Computed values

Compound	Space group	Theory	Bulk elastic modulus [GPa]
VNbN2	P321	MACE-MPA-0 (machine-learned potential)	275